Ta-Al compound Ta4Al3 (space group P6/mmm, No. 191) by HSEsol → theoretical bandgap 0.00 eV
MgSe (magnesium selenide) (space group P4_2/mnm, No. 136), +0.8% biaxial strain in the (100) plane by GAM → strain energy Es 0.619 meV atom⁻¹, ⟨σ∥⟩ (tension positive) 0.462 GPa
AgLi2AsS4 (space group I-42m, No. 121), +4.5% biaxial strain in the (100) plane, other dimensions held by GGA-PBEsol → strain energy Es 19.79 meV atom⁻¹, ⟨σ∥⟩ (tension positive) 3.154 GPa
BaGaSb (barium gallium antimonide) (space group P3m1, No. 156) by MS2 → volume per atom 31.7 Å^3/atom
AgCdInSe3 (silver cadmium indium selenide) (space group Cm, No. 8) by GW (G₀W₀@r2SCAN) → theoretical bandgap 0.57 eV
Pd-Cu-Ag-Sn compound Pd2CuAgSn8 (space group I4/mmm, No. 139) by HSE → average DOS within approximately ±0.4 eV of the Fermi level 0.353 states/eV per atom, max. Γ phonon freq. (computed cell) 154.2 cm-1, excess enthalpy over a mechanical mixture of P4/mmm PdAgSn4 and P4/mmm PdCuSn4 0.509 meV atom⁻¹
MgCa3As2N6 (space group P1, No. 1) by GGA-PBEsol → transverse elastic wave velocity in the polycrystal 3.689 km/s, Debye temperature from elastic constants 507.5 K
Sr2AuBiO6 (strontium gold bismuth oxide) (space group C2/m, No. 12), +1.6% biaxial strain in the (010) plane, other dimensions held by GGA-PBEsol (remark: without LO-TO splitting) → highest optical phonon frequency at Γ 637 cm-1
Bi2Ti4O11 (space group C2/m), -1% uniaxial strain along [010] by HSE → longest Ti–X distance (X = first-shell neighbor) 2.292 Å, mean ε_trans 0.419 %
chalcopyrite AgAlS2 (space group I-42d), +2% uniaxial strain along [001], other dimensions held by optB88-vdW → theoretical minimum direct energy gap 1.883 eV [measured: unstrained AgAlS2 (chalcopyrite, I-42d): band gap = 3.13 eV]
Mg3ZnO4 (space group Cmmm), +2% biaxial strain in the (001) plane by SCAN+rVV10 → theoretical bandgap 3.91 eV
Mg3CdGe8 (magnesium cadmium germanide) (space group R-3m, No. 166) by r²SCAN (remark: without LO-TO splitting) → highest optical phonon frequency at Γ 270 cm-1
Na2Pd3Se4 (sodium palladium selenide) (space group Fmmm, No. 69) by GGA-PBEsol → wavenumber of the lowest-lying optical phonon at the Brillouin zone centre (negative if imaginary) 16.88 cm-1
Y2RuSi2 (space group P4/mbm) by HSE → volume per atom 18.9 Å^3/atom
Fe3Al2Si (iron aluminum silicide) (space group P4/mmm, No. 123) by BEEF-vdW (remark: doubtful: it relaxed to a cell whose proportions differ from the given one's by over 8%) → formation energy per atom -0.41 eV/atom
Ba-Ca-Cd compound BaCa4Cd (space group P4/mmm, No. 123), -1.5% biaxial strain in the (001) plane by AM05 (remark: doubtful) → strain energy Es 1.815 meV atom⁻¹
Ru-Cu compound RuCu3 (space group I4/mmm, No. 139) by r2SCAN+D3(BJ)-ATM → average DOS within approximately ±0.2 eV of the Fermi level 1.119 states/eV per atom, average band velocity magnitude at EF 1.700 10⁵ m/s
Mg-Y-La compound Mg3Y2La (space group P4/mmm, No. 123), on the lattice of Mg3Y2Sc by HSE → average DOS within approximately ±0.2 eV of the Fermi level 0.950 states/eV per atom
Sc3ZnAl3Ge2 (scandium zinc aluminum germanide) (space group P-62m, No. 189) by GGA-PBEsol → C33 163.5 GPa, C44 70.96 GPa, Voigt-Reuss-Hill Poisson ratio ν_VRH 0.241, polycrystalline longitudinal sound velocity 6.194 km/s, transverse elastic wave velocity in the polycrystal 3.620 km/s, Debye temperature from elastic constants 462.5 K
wurtzite GaAs (space group P63mc), +3% biaxial strain in the (11-20) plane, other dimensions held by HSE → theoretical minimum direct energy gap 0.637 eV, strain energy Es 21.60 meV atom⁻¹, ⟨σ∥⟩ (tension positive) 4.702 GPa [measured: unstrained GaAs (sphalerite, F-43m): band gap = 1.43 eV (at Γ)]
TiPb2O6 (titanium lead oxide) (space group P-31m, No. 162) by WC (remark: without LO-TO splitting) → highest optical phonon frequency at Γ 632 cm-1
Ca-Ni-Pt-Ga compound Ca4Ni3PtGa2 (space group Cm, No. 8) by HSE → volume per atom 20.2 Å^3/atom
alpha-dilithium oxide, +2.25% shear strain between [001] and [110] by r2SCAN+D3(BJ) → strain energy Es 0.852 meV atom⁻¹, shear stress τ 1.568 GPa
AlGa2B3N2P4 (space group Cm, No. 8), +0.75% biaxial strain in the (001) plane by HSE → wavenumber of the lowest-lying optical phonon at the Brillouin zone centre (negative if imaginary) 100.4 cm-1
Hf3Ta2NbC6 (hafnium tantalum niobium carbide) (space group P-3m1, No. 164) by mBEEF → average DOS within approximately ±0.4 eV of the Fermi level 0.269 states/eV per atom
SrBa3N4Cl2 (space group P1, No. 1) by PET-OMAD-S (machine-learned potential) → formation energy per atom -1.30 eV/atom
W2Ti2S7Se (space group P3m1), +1.5% biaxial strain in the (0001) plane by r2SCAN+D3(BJ) → average DOS within approximately ±0.4 eV of the Fermi level 0.278 states/eV per atom, strain energy Es 6.661 meV atom⁻¹, ⟨σ∥⟩ (tension positive) 3.665 GPa
MnSiO3 (manganese(II) metasilicate) (space group R-3, No. 148), +1.6% biaxial strain in the (0001) plane, other dimensions held by HISS → net spin moment 0.00 μB per atom
Zr2NS (space group P63/mmc) by GGA-PBEsol → average DOS within approximately ±0.2 eV of the Fermi level 0.390 states/eV per atom, G_VRH 109.5 GPa, E_Hill 275.1 GPa, C11 301.4 GPa, C12 109.2 GPa, C13 138.1 GPa
TaNi5 (space group Cmmm) by r2SCAN+rVV10 → average DOS within approximately ±0.2 eV of the Fermi level 0.789 states/eV per atom
Zr-Fe-Au compound ZrFe4Au (space group F-43m, No. 216), -1.5% biaxial strain in the (001) plane by PBEsol+SOC → net spin moment 1.32 μB per atom
Cs2Y2MgZnSe6 (space group Amm2) by r²SCAN → static k value 10.6